First-principles data

Within r2SCAN+rVV10, zirconium monochloride (ZrCl) (R-3m) is found to have a net moment of 0.00 μB/atom.
Re2AlB (Cmcm) was studied in r2SCAN, where its net moment equals 0.00 μB/atom.